Computed values

| Crystal | Case | Method | Remark | Result |
|---|---|---|---|---|
| single Sb adatom on the Cu(100) surface | - | RPBE | not checked against measurements | adsorption energy from the free atom (negative if bound) -3.017 eV |
| Pca2_1 Hf0.5Zr0.5O2 (111) slab in vacuum (5 cation layers) | polar c axis, alternating Hf and Zr planes, under +3% biaxial strain, clean surfaces | r²SCAN+rVV10 | this method missed its lab check | change from the bulk in the spacing between cation layers 1 and 2 (counted from the polarization's positive face) -2.1 %; change from the bulk in the spacing between cation layers 2 and 3 (counted from the polarization's positive face) -0.1 %; change from the bulk in the spacing between cation layers 3 and 4 (counted from the polarization's positive face) -0.9 %; change from the bulk in the spacing between cation layers 4 and 5 (counted from the polarization's positive face) -1.9 % |